Simulation summary

At the PBE level, a neutral Cu interstitial (Cu_i) in cesium gold selenide (CsAuSe) (Cmcm) (24-atom supercell) shows a largest displacement magnitude among host-lattice atoms of 0.672 angstrom.
At the PBEsol level, a neutral H interstitial (H_i) in β-Si3N4 (P6_3/m) (28-atom supercell) shows a largest displacement magnitude among host-lattice atoms of 0.245 angstrom.
According to PBE, a neutral Sr self-interstitial (Sr_i) in strontium magnesium nitride (SrMg2N2) (P-3m1) (30-atom supercell) has a largest displacement magnitude among host-lattice atoms of 0.355 angstrom.
According to r²SCAN, a neutral C self-interstitial (C_i) in Sn2Si4C5Ge (Cm) (36-atom supercell) has a largest displacement magnitude among host-lattice atoms of 0.644 angstrom.